Simulation summary

According to CCSD(T)//ωB97X-D3(BJ), the reaction OsBr₄(g) + e⁻ → OsBr₃⁺(g) + Br⁻(g) + e⁻ (remark: not checked against measurements; a ground state's spin is unsure) has a minimum energy thermochemically required for the reaction at 0 K of 7.67 eV.
According to r2SCAN-D4//ωB97X-D3(BJ), dissociative electron capture by gaseous ZnCl(OCH₂CF₃) to form the ZnCl⁻ anion and neutral OCH₂CF₃ (remark: not checked against measurements) has a minimum energy thermochemically required for the reaction at 0 K of 1.50 eV.
According to r2SCAN-D4//ωB97X-D3(BJ), the POBr₂ + Br⁺ + 2e⁻ channel in the electron ionization of gas-phase POBr₃ (remark: not checked against measurements) has a minimum energy thermochemically required for the reaction at 0 K of 14.56 eV.
According to B2GP-PLYP-D3(BJ)//ωB97X-D3(BJ), the formation of the MoH₂⁺/Cl⁻ ion pair (cation rearranged) in electron collisions with free MoH₂Cl molecules (remark: not checked against measurements) has a minimum energy thermochemically required for the reaction at 0 K of 7.43 eV.
At the r2SCAN-D4//ωB97X-D3(BJ) level, the gas-phase dissociative ionization e⁻ + Mg(allyl)2 → Mg(allyl)⁺ + allyl + 2 e⁻ (remark: not checked against measurements) shows a minimum energy thermochemically required for the reaction at 0 K of 8.78 eV.
At the PBE0-D3(BJ)//ωB97X-D3(BJ) level, the gas-phase dissociative ionization e⁻ + OsBr → Os⁺ + Br + 2 e⁻ (remark: not checked against measurements; includes a large, rough spin-orbit shift) shows a minimum energy thermochemically required for the reaction at 0 K of 11.37 eV.
According to PBE0-D3(BJ)//ωB97X-D3(BJ), the gas-phase dissociative ionization e⁻ + GaMe(OiPr) → Ga(OiPr)⁺ + CH3 + 2 e⁻ (remark: not checked against measurements) has a minimum energy thermochemically required for the reaction at 0 K of 9.58 eV.
At the CCSD(T)//ωB97X-D3(BJ) level, the gas-phase ion-pair formation e⁻ + GaH(OtBu) → GaH⁻ + OtBu⁺ (rearranged) + e⁻ (remark: not checked against measurements) shows a minimum energy thermochemically required for the reaction at 0 K of 8.29 eV.
At the PBE0-D3(BJ)//ωB97X-D3(BJ) level, dissociative electron capture by gaseous Rh(SiH₃)(CO) to form the Rh(SiH₃)⁻ anion and neutral CO (remark: not checked against measurements) shows a minimum energy thermochemically required for the reaction at 0 K of 0.86 eV.
According to r2SCAN-D4//ωB97X-D3(BJ), the gas-phase ion-pair formation e⁻ + ZnCpCl → ZnCl⁻ + Cp⁺ + e⁻ (remark: not checked against measurements) has a minimum energy thermochemically required for the reaction at 0 K of 8.89 eV.
According to r2SCAN-D4//ωB97X-D3(BJ), the LuBr + Br⁺ + 2e⁻ channel in the electron ionization of gas-phase LuBr₂ (remark: not checked against measurements) has a minimum energy thermochemically required for the reaction at 0 K of 16.07 eV.
According to PBE0-D3(BJ)//ωB97X-D3(BJ), the gas-phase reaction e + BiS → S⁺ + Bi + 2e (remark: not checked against measurements) has a minimum energy thermochemically required for the reaction at 0 K of 13.77 eV.
According to CCSD(T)//ωB97X-D3(BJ), e + ZrF₃Cl → F + ZrF₂Cl+ + 2e (dissociative ionization, gas phase) (remark: not checked against measurements) has a minimum energy thermochemically required for the reaction at 0 K of 14.61 eV.
According to r2SCAN-D4//ωB97X-D3(BJ), the gas-phase dissociative electron attachment e⁻ + CH2C≡CH → CHCCH + H⁻ (parent molecule: propargyl radical) (remark: not checked against measurements) has a minimum energy thermochemically required for the reaction at 0 K of 3.21 eV.
According to ωB97M-V//ωB97X-D3(BJ), the gas-phase ion-pair formation e⁻ + SiHFI2 → SiHI2⁺ + F⁻ + e⁻ (remark: not checked against measurements) has a minimum energy thermochemically required for the reaction at 0 K of 10.34 eV.
At the PBE0-D3(BJ)//ωB97X-D3(BJ) level, the gas-phase dissociative ionization e⁻ + Si(NMe2)(OMe) → Si(OMe)⁺ + NMe2 + 2 e⁻ (remark: not checked against measurements) shows a minimum energy thermochemically required for the reaction at 0 K of 10.16 eV.